Computed values

r2SCAN+rVV10 gives SiMe4 adsorbed on amorphous SiO2 with 4.1 OH per nm² (coverage 0.69 per nm², intact) (remark: one small patch, and a learned potential made the glass; the surface is metastable, as it has a lower form) a shortest nonbonded distance from adsorbate C to surface H of 2.15 Å and a largest change in Si-C bond length on adsorption of 0.014 Å.
r2SCAN-D4/SMD//B3LYP-D4 predicts that the wet-etch step in which HF in water breaks the Ge-O bond of Ge(OH)3-OSi(OH)3 (cluster model of the oxide formed on SiGe) (3 additional explicit H₂O, etchant at 1 mol L⁻¹, associative reaction path) (remark: this method missed its lab check; the change with temperature is unreliable) has a log10 of the Eyring rate per bond in s⁻¹ (80 °C, 1 mol/L of etchant) of 8.2.
ωB97M-V//ωB97X-D3(BJ) predicts that the gas-phase dissociation Si(CH2tBu)F3 → Si(CH2tBu)F2 + F (remark: not checked against measurements) has a bond dissociation energy at 0 K of 7.05 eV.
HSE06 predicts that a Pt interstitial defect in β-trisilicon tetranitride (most stable geometry for each charge state) (remark: not checked against measurements) has a relaxation volume (charge +1, Fermi level at the valence band top) of 3.6 Å³ and a relaxation volume (charge +1, Fermi level at the conduction band bottom) of 5.8 Å³.
DD-PBE0 on r2SCAN geometries gives an extra Rh atom in amorphous SiO2 (charge 0, mean over cells) (remark: not checked against measurements; a learned potential made the glass) a barrier to migrate 10 Å from its lowest site of 0.97 eV.
HSE06 predicts that wurtzite AlN with 2.08% Hf on the cation sublattice and 2.08% C on the anion sublattice (fully relaxed, single Al47HfCN47 SQS) has a longitudinal sound speed along c at open circuit of 10.69 km/s.
r2SCAN gives H at a vacancy trap on the Zr sublattice of cubic zirconium(IV) carbide (space group No. 225) (5-fold Zr-coordinated H, matrix C moved away from the lattice positions, vacancy E_f included, relative to H in H2(g) and removed Zr in its elemental phase) (remark: not checked against measurements) a solution energy (without zero-point energy) of 6.90 eV and a solution energy (with zero-point energy) of 6.92 eV.
rev-vdW-DF2 gives C2H4 on Si-terminated NbSi2(10-12) (remark: this method missed its lab check on binding energies) a harmonic free energy of adsorption at 10 Pa (200 °C) of 0.11 eV, a harmonic free energy of adsorption at 10 Pa (300 °C) of 0.37 eV and a harmonic free energy of adsorption at 10 Pa (400 °C) of 0.63 eV.